Calculated properties

1. amorphous Sb17Se83: r²SCAN+rVV10 (remark: this method failed its lab check; its conductivities tend to be low) κ_AF(600 K) 0.125 W/(m·K)